Simulation summary

| Formula | Space group | Case | Method | Remark | Result |
|---|---|---|---|---|---|
| V2CuGa | Pmmm | - | DFT-r2SCAN | - | lattice constant a 2.593 Å; lattice constant b 3.980 Å; lattice constant c 5.032 Å; density 7.520 g/cm³; mean distance to the nearest neighbour 2.496 Å |
| Mg2SeTe | R-3m | -2.4% biaxial strain in the (0001) plane | HSEsol | - | calculated band gap 0.91 eV |
| 2H-VTe2 | P63/mmc, no. 194 | constrained to the MoTe2 lattice | r2SCAN+rVV10 | - | mean distance to the nearest neighbour 2.693 Å; mean distance from the V site to its 6 nearest neighbours 2.693 Å |
| MnCaBr6 | C2, no. 5 | - | rVV10 | - | bulk modulus 15 GPa |
| Au2Ca2PSb | P3m1, no. 156 | - | WC | - | density of states within about 0.2 eV of the Fermi level 0.066 states/eV per atom |
| AuLiCuPSe4 | I-4 | - | mTASK | doubtful | mean electron mass 0.20 m_e |
| Mo2SSe3 | C2/m, no. 12 | - | rVV10 | - | energy of formation -0.68 eV/atom |
| Lu2H2ClI3 | P3m1, no. 156 | - | rVV10 | - | calculated band gap 2.99 eV |
| TiHfN2O | I4mm, no. 107 | (110)-plane biaxial strain: +0.8% | PET-OMAD-S (machine-learned potential) | - | energy relative to the unstrained cell 2.158 meV/atom; mean in-plane stress, positive in tension 2.764 GPa |
| In2AlGa2Sb5 | R3m, no. 160 | - | DFT-HSE06 | - | energy of formation -0.23 eV/atom |
| ZrLaSi3 | P63/mmc, no. 194 | - | DFT-r2SCAN | - | volume 21.2 Å³/atom |
| ZnRb2GeSe4 | I-42m, no. 121 | - | DFT-PBEsol | - | hole mass (harmonic mean over directions) 0.582 m_e; shear modulus (Hill average) 13.13 GPa; Young's modulus (Hill average) 33.29 GPa; elastic constant C11 40.68 GPa; elastic constant C12 13.47 GPa |
| SnHf3Ba4O12 | P4/mmm, no. 123 | - | MACE-MPA-0 (machine-learned potential) | - | bulk modulus 152 GPa |
| Ta2WNb3 | Amm2 | - | DFT-r2SCAN | - | energy of formation -0.01 eV/atom |
| Co2Fe3 | C2/m | +2.4% biaxial strain in the (001) plane, other dimensions held | MEAM (force field) | - | lowest optical phonon at the zone centre (negative if imaginary) 86.45 cm⁻¹ |
| B2Al2P3As | P3m1 | - | DFT-PBEsol | without LO-TO splitting | top optical phonon 698 cm-1 |